crystal	symmetry	system	functional	remark	energy of substitution [eV]
tetragonal As1 Cu1 In2 S2	#119	phosphorus on the sulfur site, site fraction 1/10	HSE	doubtful: it includes the strain energy of another functional's geometry	1.80
triclinic Mg1 Pb7 Se8	#2	indium on the lead site (site 3 of 4), site fraction 1/14	HSE	doubtful: it includes the strain energy of another functional's geometry	0.61
La2BiO2	I4/mmm	Ca substituting for La, 1 in 10	DFT-LDA	-	1.22
A15 V3Al	-	mercury on the aluminum site, site fraction 1/8	SevenNet-l3i5 (machine-learned potential)	-	1.42
orthorhombic B3 Rh1 W3	#63	sulfur on the boron site (next to 2 B), site fraction 1/18	DFT-LDA	doubtful: it includes the strain energy of another functional's geometry	3.45
trigonal Ag2 Cu1	#156	platinum on the silver site (site 6 of 6), site fraction 1/24	SevenNet-0 (machine-learned potential)	-	-0.29
tetragonal Mo1 Ni1 Ru2	#123	gold on the ruthenium site, site fraction 1/16	r²SCAN	-	0.83
trigonal Au2 Ga2 Mg1 Sr1	#164	indium on the magnesium site, site fraction 1/9	GGA-PBEsol	doubtful	0.83
orthorhombic Ag3 Al2 Au8	#65	germanium on the aluminum site, site fraction 1/4	MACE-MPA-0 (machine-learned potential)	doubtful: it relaxed to a cell whose proportions differ from the given one's by over 8%	1.23
Hf4Ti2Al3C3	C2/c	N substituting for C (site 2 of 2), 1 in 6	PET-OMAD-S (machine-learned potential)	-	-2.10
Sr2ZnGa3Al4	P-4m2	Hg substituting for Ga (4-fold site), 1 in 12	r²SCAN	-	0.30
monoclinic Ba1 Ge1 O5 Zr1	#15	bismuth on the germanium site, site fraction 1/4	GGA-PBEsol	-	3.51
monoclinic C1 Hf1 N2 Nb3	#5	boron on the carbon site, site fraction 1/5	r²SCAN	-	0.62
kesterite Cu2ZnSnS4	-	hafnium on the copper site (site 1 of 2), site fraction 1/8	GGA-PBEsol	-	-0.03
Ca3LaTi4O12	Pm	Hf substituting for Ti (site 2 of 2), 1 in 8	HSE	doubtful: it includes the strain energy of another functional's geometry	-0.46
monoclinic C2 Cs1 N5	#15	germanium on the carbon site (2-fold site), site fraction 1/8	AM05	doubtful: it includes the strain energy of another functional's geometry	2.74
CrB-type WB	-	zirconium on the tungsten site, site fraction 1/14	PET-OMAD-S (machine-learned potential)	-	-1.12
trigonal Ag1 In1 Ni2	#164	germanium on the indium site (6-fold site), site fraction 1/9	r²SCAN	-	-0.39
trigonal C1 N4 Nb1 W4	#156	boron on the nitrogen site (site 2 of 4), site fraction 1/16	GGA-PBEsol	-	-1.22
monoclinic Cr1 Mn4 O8	#12	cobalt on the manganese site (site 2 of 3), site fraction 1/8	HSE	not the ground state; doubtful: it includes the strain energy of another functional's geometry	0.93
ullmannite-type IrBiSe	-	tellurium on the bismuth site, site fraction 1/8	r²SCAN	doubtful	0.18
beta-NbPt3	-	silver on the niobium site (site 2 of 2), site fraction 1/8	GAM	-	2.36
stannite Cu2ZnGeS4	I-42m	Pt substituting for Ge, 1 in 4	HSE	-	2.70
TaVFe4	F-43m	Ni substituting for Fe, 1 in 16	PET-OMat-S (machine-learned potential)	-	0.05